First-principles data

HSE06@PBE gives a two-dimensional structure of Al4TeSe2S (remark: doubtful) an ionization energy of 5.9 eV.